According to RPBE on rescaled r²SCAN geometries, Bᵢ in intermetallic Mo₃Al [Pm3̄n, cubic] (B₂H₆/H₂ atmosphere at 1 bar per gas, in the absence of compound formation) (remark: not checked against measurements) has a log10 of the boron solubility (atoms per host atom) at 100 °C of -24.8, a log10 of the boron solubility (atoms per host atom) at 400 °C of -11.2 and a log10 of the boron solubility (atoms per host atom) at 800 °C of -4.8.

According to RPBE on rescaled r²SCAN geometries, Bᵢ in tantalum nitride Ta₄N₅ [I4/m, tetragonal] (B₂H₆/H₂ atmosphere at 1 bar per gas, in the absence of compound formation) (remark: not checked against measurements) has a log10 of the boron solubility (atoms per host atom) at 100 °C of -34.8, a log10 of the boron solubility (atoms per host atom) at 400 °C of -17.2 and a log10 of the boron solubility (atoms per host atom) at 800 °C of -8.9.

At the RPBE on rescaled r²SCAN geometries level, Bᵢ in vanadium silicide VSi₂ [P6₂22, hexagonal] (B₂H₆/H₂ atmosphere at 1 bar per gas, in the absence of compound formation) (remark: not checked against measurements; beyond the dilute limit, so only a formal value) shows a log10 of the boron solubility (atoms per host atom) at 800 °C of -1.4.

According to RPBE on rescaled r²SCAN geometries, one boron atom captured by a single vacancy in Nb [Im3̄m, cubic] (equilibrated vacancies, P_B₂H₆ = P_H₂ = 1 bar, provided no compound phase forms) (remark: not checked against measurements; beyond the dilute limit, so only a formal value) has a log10 of the boron solubility (atoms per host atom) at 800 °C of 1.2.

According to DFT-r2SCAN, interstitial B in Ta [P42/mnm] (under 1 bar each of B2H6 and H2, if no compound forms) (remark: this method missed its lab check on heats of solution; beyond the dilute limit, so only a formal value) has a log10 of the boron solubility (atoms per host atom) at 100 °C of 11.4, a log10 of the boron solubility (atoms per host atom) at 400 °C of 8.4 and a log10 of the boron solubility (atoms per host atom) at 800 °C of 7.1.